DFT results

clean Cu(111), reaction Ru(tmm)(CO)3 → Ru(tmm)(CO)2* + CO* (Ru(tmm)(CO)3 = tricarbonyl(trimethylenemethane)ruthenium) at a full inhibitor layer of ethanol (bound by EtOH → C2H5O* + ½ H2; 4.7 per nm²), surface cell area 1.48 nm² by rev-vdW-DF2//r2SCAN+rVV10 (remark: not checked against measurements; the inhibitors move aside, over an unknown barrier; the top may be a constrained point on the way into the layer) → ETS relative to the separated reactants 1.26 eV, activation barrier relative to the adsorbed state 1.56 eV, ΔETS, inhibited minus uninhibited surface, each at its best site 1.33 eV
transfer of one bromine atom from adsorbed Mo(NH₂)Br₃ to the Mo/N-terminated β-Mo₂N(001) surface to leave adsorbed Mo(NH₂)Br₂ by optB88-vdW//rev-vdW-DF2 (remark: this method puts whole depositions too far uphill) → ΔEr (each adsorbed species calculated separately) -0.01 eV
gaseous ZrCpH3, name: (cyclopentadienyl)trihydridozirconium by PBE0-D3(BJ)//ωB97X-D3(BJ) (remark: not checked against measurements) → vertical ionisation energy (VIE) 9.45 eV, adiabatic ionization potential with rearrangement of the cation 7.06 eV, electron affinity at the fixed neutral geometry 0.28 eV, adiabatic electron affinity Eea 0.66 eV, VDE of the anion 0.93 eV
H₂PO₄⁻-induced splitting of SiF₃-OSiH₃ (SiO₂ model cluster) at its Si–O bond under aqueous conditions, 3 additional explicit H₂O, etchant at 1 mol L⁻¹, associative reaction path by ωB97M-V/SMD//B3LYP-D4 (remark: this method missed its lab check) → activation free energy at 25 °C (largest rise from the reactants or any earlier minimum) 28.5 kJ mol⁻¹, log10 k (Eyring, per bond, k in s⁻¹, 25 °C, 1 M etchant) 7.8
wurtzite-type AlN with lutetium substituted on 33.3% of the cation sites, (0001) layer biaxially strained by -3%, one Al₃₂Lu₁₆N₄₈ quasirandom cell, no configurational averaging by PBEsol (remark: not checked against measurements) → open-circuit longitudinal sound velocity along the c axis 6.78 km s⁻¹
gas-phase reaction Ti(C5Me5)Et3 → Ti(C5Me5)HEt2 + C2H4 by PBE0-D3(BJ) (remark: not checked against measurements) → single-step barrier height in enthalpy at 298 K 145.2 kJ mol⁻¹, one-step entropy change on activation at 298 K and 1 bar -6 J/(mol K)
(N₂)_i in amorphous In–Ga–Zn–O (In:Ga:Zn = 2:2:1), adjacent to a void, where the charge 0 state is an N₂ molecule with one N bound to Zn (2.25 Å) and one bound to no metal, Fermi energy at the conduction band edge, relative to gaseous N₂ by DD-PBE0 (remark: a learned potential made the glass; not checked against measurements; without dispersion; one site in one model; includes a lasting rearrangement of the glass) → charged-state formation energy (q = 0) 1.09 eV
methylated amorphous SiO₂ with 2.8 × 10¹⁴ Si-CH₃/cm² and 1.4 × 10¹⁴ OH/cm² (SiOCH model), reaction butanal → C4H8O(CH3)* (in which the surface's Si-C bond parts, with what it took from the surface in brackets), cell footprint 1.45 nm², gas pressure set to 10 Pa by transition-state theory on optB88-vdW//r2SCAN+rVV10 (remark: r2SCAN+rVV10 missed its lab check on sticking probabilities; one patch of a glass that a learned potential made; the slab may have a lower form; with estimated vibrations) → log10 of the net rate per site in s⁻¹ at 150 °C, ignoring competing reactions -23.9, log10 of the net rate per site in s⁻¹ at 250 °C, ignoring competing reactions -19.5, log10 of the net rate per site in s⁻¹ at 350 °C, ignoring competing reactions -16.5, log10 of the net rate per site in s⁻¹ at 450 °C, ignoring competing reactions -14.3